DFT results

According to DFT-r2SCAN, an amorphous Ti₀.₆₂Si₀.₃₈ contact on Si (sample 1) with As in place of the Si atom at site 9 in the film (adjacent to 7 Ti and 1 Si) has a change in volume relative to the undoped structure of 1.13 Å³, an energy retained once the dopant has been removed of 0.00033 eV and an absolute residual ΔV after dopant removal of 0.16 Å³.
At the DFT-r2SCAN level, substitutional Sb on Si site 6 of plane 4, with 4 Si nearest neighbors, in wide sample 6 of an amorphous Ti₀.₅₀Si₀.₅₀ contact to Si shows a change in volume relative to the undoped structure of 6.73 Å³, an energy retained once the dopant has been removed of 0.00092 eV and an absolute residual ΔV after dopant removal of 0.049 Å³.